tetragonal Mn2TiN3 in P4/mmm / r²SCAN / magnetization M 0.00 Bohr magnetons per atom
monoclinic TiNb3N6 in P21/m, point defect V_{N}[0] / r²SCAN / ΔM_tot per vacancy 0.00 μB
hexagonal Fe4GaTe in P-62m / r²SCAN / mean specific surface energy of the Wulff polyhedron 0.79 J/m² / fraction of the Wulff shape covered by the predominant {hkl} family 70 % / equilibrium morphology flatness 1 / elongation of the crystal's equilibrium form 1.79 / sphericity Ψ of the equilibrium particle shape 0.87 / formation energy of a 5-nanometer particle 0.168 eV/atom
orthorhombic Tl2GeO3 in Cmce / r²SCAN / G-modulus 12 GPa / Young modulus 30 GPa